First-principles data

Within r²SCAN + T-matrix and Boltzmann transport, a silicon dopant on a boron site (Si_B) in zinc-blende boron nitride (q = +1, n_def = 1 × 10²⁰ cm⁻³, no scattering by free carriers) (remark: this method missed its lab check on dopants that give free carriers; the defect's scattering is probably a little low) is found to have a reduction of the lattice thermal conductivity at 300 K of 38 % and an added thermal resistivity at 300 K of 0.75 m K/kW.
The reaction SiMe2(nOct)(NMe2) → C12H28NSi* + H* (by C-H scission; SiMe2(nOct)(NMe2) = (dimethylamino)dimethyl(octyl)silane) on bare W(110) surface (surface cell area 1.48 nm²) was studied in r²SCAN+rVV10 (remark: not checked against measurements), where its reaction energy (from the separated reactants to the adsorbed products, with the surface annealed) equals -3.09 eV.
An N atom (bonded to 2 H and C, and to Al of the surface) of intact adsorbed MeNH2 on bare NiAl (110) substrate (1.08 nm⁻² coverage) was studied in r²SCAN+rVV10, where its bond length N-H equals 1.02 Å, its bond length N-C equals 1.48 Å, its bond length N-Al (to the surface) equals 2.07 Å and its height above the adsorbate-free surface's top heavy atom equals 2.2 Å.
The reaction O-H* + AlMe3 → O-AlMe2* + CH4 (AlMe3 = trimethylaluminium) at a full inhibitor layer of bis(dimethylamino)dimethylsilane (bound by SiMe2(NMe2)2 + H* → SiC4H12N* + C2H7N; 2.1 per nm²), less one molecule per cell, on a-SiO2 with an OH site density of 4.1 sites/nm² (surface cell area 1.45 nm²) was studied in r²SCAN+rVV10 (remark: one patch of a glass that a learned potential made; the reference layer relaxed to a lower form; the slab has a lower form), where its Bader charge of the reacting O atom at the transition state equals -1.57 e, its Bader charge of the reacting H atom at the transition state equals 0.54 e, its Bader charge of the reacting Al atom at the transition state equals 2.42 e and its Bader charge of the reacting C atom at the transition state equals -0.69 e.
an isolated pair of neutral F and Ar atoms (lowest electronic state found, head-on collision, by centre-of-mass energy) was studied in scalar-relativistic CCSD(T) (remark: not checked against measurements), where its distance of closest approach (at 1 eV) equals 1.850 Å, its distance of closest approach (at 3 eV) equals 1.587 Å, its distance of closest approach (at 10 eV) equals 1.275 Å, its distance of closest approach (at 30 eV) equals 1.003 Å, its distance of closest approach (at 100 eV) equals 0.765 Å and its distance of closest approach (at 300 eV) equals 0.571 Å.
Within HSE06, the F_O defect in a-In-Ga-Zn-O with a cation ratio of In:Ga:Zn = 1:4:1 (at an O site with original Ga–O bond lengths of 1.90, 1.90 and 1.92 Å, E_F at the CBM, referenced to ½F2 and ½O2) (remark: a learned potential made the glass; not checked against measurements; one site in one model; may include the glass's own relaxation) is found to have a formation energy (charge +1) of 0.07 eV.
gaseous CFBrI2 (name: bromofluorodiiodomethane) was studied in CCSD(T)//ωB97X-D3(BJ) (remark: not checked against measurements), where its adiabatic ionization energy (the cation is rearranged) equals 9.33 eV, its vertical electron affinity equals 0.96 eV, its adiabatic electron affinity equals 1.77 eV and its anion vertical detachment energy equals 2.47 eV.
the gas-phase reaction WEt6 + NH3 → WEt5(NH2) + C2H6 was studied in PBE0-D3(BJ) (remark: not checked against measurements), where its reaction enthalpy at 298 K equals -104.4 kJ/mol and its reaction entropy at 298 K and 1 bar equals -8 J/(mol K).
Within r2SCAN, the Ta-O pair (Ta on Al's site and interstitial O) in cubic aluminium in Fm-3m (separated by 3.49 Å, 2 host atoms adjacent to both, 4 Al around O, 108-site supercell) (remark: not checked against measurements; the interaction reaches far, so further shells and periodic images may matter; may not be converged with the k-mesh) is found to have a binding energy (positive if they attract) of -0.038 eV.
Within harmonic transition-state theory on RPBE//rev-vdW-DF2, the elementary step CCCCC* + * → CCCC* + C* on Ru(10-15) is found to have a log10 of the forward rate constant in s⁻¹ (200 °C) of 1.7, a log10 of the forward rate constant in s⁻¹ (300 °C) of 3.7, a log10 of the forward rate constant in s⁻¹ (400 °C) of 5.1 and a log10 of the backward rate constant in s⁻¹ (300 °C, per site at unit coverages) of -1.9.
The reaction O-H* + (O)2Hf(NMe2)2* → (O)3Hf(NMe2)* + HNMe2 (later ligand exchange; following O-H* + Hf(NMe2)4 → O-Hf(NMe2)3* + HNMe2 and then O-H* + O-Hf(NMe2)3* → (O)2Hf(NMe2)2* + HNMe2; the grafted Hf is bonded to four O of the surface) on hydroxylated m-HfO2(-111) (2.3 terminal OH nm⁻², 2.3 bridging OH nm⁻²) (1.31 nm² supercell) was studied in r²SCAN+rVV10 (remark: not checked against measurements; may be largely strain), where its desorption energy of the gaseous product equals 1.80 eV.
Within r2SCAN, the nitrogen interstitial (N_i) in monoclinic hafnium zirconate in Pc (polar orthorhombic phase, Hf and Zr in alternate (001) planes, charge -1, on the O site with 2 Zr at 2.04 to 2.16 Å and 1 Hf at 2.13 Å, atom: O with 1 N at 1.48 Å, 3 Zr at 2.22 to 2.77 Å and 2 Hf at 2.36 to 2.87 Å, part of the defect) is found to have a Bader charge of O (ground state) of -0.93 e.
The etch step HCl(g) → Cl (on 3 Y) + H (on 1 O) (HCl splitting its H-Cl bond, starting over Y and O) on Y2O3(111) (bixbyite, Ia-3, clean surface) (cell area 1.94 nm²) was studied in RPBE//r²SCAN+rVV10 (remark: not checked against measurements), where its reaction energy (from the separated reactants to the product) equals -2.68 eV.
An iodine dopant on a phosphorus site (I_P) in cubic indium(III) phosphide in F-43m (q = +2, n_def = 1 × 10²⁰ cm⁻³, no scattering by free carriers) was studied in HSE06 (partly with r²SCAN force constants) + T-matrix and Boltzmann transport (remark: the same calculation in r2SCAN missed its lab check on dopants that give free carriers; the defect's scattering is probably a little low), where its lattice thermal conductivity at 200 K equals 27.4 W/(m K), its lattice thermal conductivity at 400 K equals 15.9 W/(m K) and its lattice thermal conductivity at 600 K equals 11.5 W/(m K).
An O atom (bonded to 3 In and 1 Zn; 2.55 Å from the defect) at interstitial H (charge -1; as H on metal; nearest metals In at 1.9 Å, In at 1.9 Å, In at 2.4 Å, Zn at 2.7 Å and In at 3.0 Å) in non-crystalline In–Ga–Zn oxide with [In]:[Ga]:[Zn] = 10:1:1 was studied in r2SCAN (remark: not checked against measurements; a learned potential made the glass; usually not the lowest form at this charge; without the cell's charged background, about 0.2 eV higher per unit of positive charge; with the core hole its sign may differ), where its initial-state O 1s binding-energy shift (relative to its element's mean in the defect-free film) equals 0.39 eV and its initial-state O 1s binding-energy shift (relative to the same atom without the defect) equals 0.08 eV.
the gas-phase dissociation GaMe(NMe2)⁻ → GaMe + NMe2⁻ was studied in ωB97M-V//ωB97X-D3(BJ) (remark: not checked against measurements), where its dissociation energy at 0 K equals 2.28 eV.